First-principles data

O3-type sodium chromium disulfide was studied in DFT (r2SCAN), where its electrons per atom (filled shells, Cr 3d) equals 4.7, its band centre from the valence band top (filled shells, Cr 3d) equals -1.89 eV, its electrons per atom (filled shells, S 3p) equals 4.9 and its band centre from the valence band top (filled shells, S 3p) equals -2.55 eV.
Within r²SCAN+rVV10, Sr₅Si₂I₂ (space group Cmce, no. 64) is found to have an electrons per atom (filled shells, Si 3p) of 4.4, a band centre from the valence band top (filled shells, Si 3p) of -1.22 eV, an electrons per atom (filled shells, I 5p) of 5.7 and a band centre from the valence band top (filled shells, I 5p) of -5.27 eV.